Calculated properties

crystal & symmetry & system & method & remark & frequency of the lowest Γ-point optical mode (negative values denote imaginary frequencies) [cm-1] \\
\hline
rhombohedral cadmium dichloride & R3̄m, no. 166 & -1.5% axial strain in the [11̄00] direction & DFT-LDA & - & 142.9 \\
cubic HgPt₃ & Pm3̄m, no. 221 & (111) in-plane biaxial strain of +0.8% & DFT (PBEsol) & - & 97.51 \\
SrRu2As2 & I4/mmm & - & SevenNet-0 (machine-learned potential) & - & 50.62 \\
1T-platinum(IV) selenide & P3̄m1, no. 164 & - & PBE+D3(BJ) & - & 159.4 \\
SrInMnO4 & I4mm & - & CHGNet 0.3.0 (machine-learned potential) & not the ground state & -174.1 \\
monoclinic Pb₄SSeTe₂ & C2/m, no. 12 & - & SevenNet-0 (machine-learned potential) & - & 29.36 \\
CdZnS2 & R3m & - & PET-MAD-S 1.6 (machine-learned potential) & - & 51.92 \\
GeSi7 & P-43m & -1% uniaxial strain along [111] & MACE-MPA-0 (machine-learned potential) & - & 128.8 \\
monoclinic Hg₂Cd₂SeTe₃ & Cm, no. 8 & - & PET-MAD-S 1.6+D3(BJ) (machine-learned potential) & - & 13.71 \\
monoclinic MoW₂Si₆ & C2/m, no. 12 & (010) in-plane biaxial strain of +1% & r2SCAN meta-GGA & - & 129.2 \\
cubic PbZnNi₂ & Fm3̄m, no. 225 & - & DFT (PBEsol) & - & 114.0 \\
germanium(IV) selenide & - & sheet, ε_biax = +3.2% in plane & PBE+D3 & - & 89.50 \\